## otherwise H-covered AlN(0001)-(2×2) N-adatom surface, reaction SiH3* + H* → SiH4(g) (recombinative desorption) at an adatom and the nearest rest atom (N-SiH3 and Al-H), 1.00 nm² cell
r2SCAN+rVV10 results
remark: not checked against measurements
reaction energy (to the separated products): 3.46 eV
reaction energy (to the adsorbed products, before desorption): 2.87 eV
desorption energy of the gaseous product: 0.59 eV

## bare germanium (001) wafer surface, 2×1 reconstructed, reaction Si3H8(g) → Si3H7* + H* (dissociative adsorption) at neighbouring atoms of two dimers in one row (bare Ge and bare Ge), 2.56 nm² cell
rev-vdW-DF2//r2SCAN+rVV10 results
remark: not checked against measurements
adsorption energy before reaction (negative if bound): -0.60 eV
reaction energy (from the separated reactants to the product): -1.38 eV

## C-substituted AlP (F-43m, 3.12% C occupancy on the P site, 7.6×10²⁰ cm⁻³), periodic array of neutral dopants, at the undoped r2SCAN lattice, no spin-orbit coupling
TASK on r2SCAN geometries results
remark: the same calculation in HSE06 missed its lab check
calculated change in the band gap on doping (between the host-like band edges): -0.014 eV

## the reaction CH2CC* → CHCC* + H* on Al-terminated NiAl(100)
harmonic transition-state theory on rev-vdW-DF2 results
remark: this method missed its lab check on barriers
log10 of the forward rate constant in s⁻¹ (200 °C): -0.2
log10 of the forward rate constant in s⁻¹ (300 °C): 2.3
log10 of the forward rate constant in s⁻¹ (400 °C): 4.0
log10 of the backward rate constant in s⁻¹ (300 °C, per site at unit coverages): 0.4

## densified a-SiO<sub>2</sub> with one extra Co atom, charge +1, mean over cells' lowest sites
DFT-r2SCAN results
remark: the glass is a bond-switching model
Bader charge of Co: 0.83 e
net spin moment: 2 μB

## bare (0001) face of beta-Si<sub>3</sub>N<sub>4</sub>, C atom (in C12H9Co2O6; bonded to 2 C and 2 Co) of reacted dicobalt hexacarbonyl tert-butylacetylene (split into C12H9Co2O6 (on N and Si) and H (on N)), coverage 0.67 per nm²
PBEsol ΔSCF on r2SCAN+rVV10 geometries results
remark: its lab check passed, but had no case like this; the surface is metastable, as it has a lower form; other products may be lower
core-level C 1s binding energy (from the vacuum level of the adsorbate-free surface, calibrated to one measured line): 289.69 eV

## one strontium atom on an unsupported 1T-phase SnS<sub>2</sub> monolayer with one sulfur vacancy on the upper side
r2SCAN+rVV10 results
remark: this method missed its lab check; a lower state that displaces an atom of the sheet isn't counted
binding energy (at its deepest site, against the free atom, positive if bound): 4.78 eV
energy relative to bulk Sr (at its deepest site): -2.80 eV
energy relative to an adatom on the pristine sheet (at its deepest site): -0.77 eV

## As on the Si site at the tetragonal MoSi<sub>2</sub>(110)/O-terminated α-quartz SiO<sub>2</sub>(0001) coincidence interface, most stable site, one solute atom per 1.59 nm², matched at 9:7 surface cells, rotated by 19°, SiO2 strained by 4.4% and 4%
DFT-r2SCAN results
remark: an idealized interface, with no sites tried inside the SiO2; the partner has distorted
shortest As-Mo distance from the solute: 2.52 Å
shortest As-Si distance from the solute: 2.66 Å
shortest As-O distance from the solute: 3.20 Å
Bader charge of the As solute: -0.61 e
Voronoi volume of the As solute: 19.8 Å³

## hydroxylated wurtzite ZnO(0001) (5.6 bridging OH/nm²), surface O atom (bonded to H and Zn, and to In of the adsorbate; donating an H bond to O; 0.5 Å above the adsorbate-free surface's top heavy atom) beside the adsorbed product of the step O-InMe(dmp)* + H2O → O-In(OH)(dmp)* + CH4 (earlier: InMe2(dmp) binds at O-H and loses Me as CH4; dmp = 3-dimethylaminopropyl), coverage 0.92 per nm²
r2SCAN+rVV10 results
remark: the slab has an unscreened polarization field; the product may have lower forms
bond length O-H: 0.98 Å
bond length O-Zn: 1.97 Å
bond length O-In (to the adsorbate): 2.11 Å
hydrogen-bond length from H to its acceptor (donated to O): 1.84 Å

## Rh (elemental rhodium) [Fm-3m, #225], (320) slab, unreconstructed, vicinal to (110)
r2SCAN+rVV10 on rescaled PBEsol geometries results
remark: not checked against measurements; run without spin, though a magnetic state lies lower
work function: 4.61 eV
experiment: Rh (fcc, Fm-3m): work function = 4.9 eV

## ligand exchange Pt(acac)2 + SiH<sub>2</sub>Cl<sub>2</sub> → PtH(acac) + SiHCl<sub>2</sub>OC(CH<sub>3</sub>)(CHC(CH<sub>3</sub>)(O)) in the gas phase, acac: acetylacetonate
ωB97X-D3(BJ) results
activation entropy at 298 K and 1 bar (from separated reactants, singlet path): -158.5 J/(mol K)
zero-point contribution to the activation enthalpy (from separated reactants, singlet path): -0.5 kJ/mol

## GaN (gallium mononitride), substitutional indium impurity at the gallium site next to a substitutional cadmium impurity at the gallium site, charge 0, spin 1/2, about Cs symmetry, nucleus: In with 4 N at 2.10 to 2.11 Å, part of the defect, 5.15 Å from the atom with the most spin
r2SCAN on HSE06 geometries results
remark: the isotropic part lacks core polarization
isotropic ¹¹⁵In hyperfine coupling a: -83.9 MHz
axial ¹¹⁵In hyperfine coupling b (A∥ = a + 2b): 5.28 MHz